Calculations on the reaction Ge-Ge + H2S → Ge-SH + H-Ge of one molecule with one Ge-Ge bond in amorphous-phase GeSe (at one 2.6 Å bond picked for a low transition state, with the attacked Ge bonded to 2 Se and 1 Ge, and the leaving Ge to 2 Se and 2 Ge at angles of 103°, 110° and 127° to the bond, with the molecule beside it, before it reacts) with r2SCAN+rVV10 (remark: a learned potential made the glass) yield a distance from the attacked Ge to the leaving Ge of 2.62 Å, a distance from the attacked Ge to the molecule's S of 2.89 Å, a distance from the molecule's S to the transferred H of 1.35 Å and a distance from the leaving Ge to the transferred H of 2.81 Å.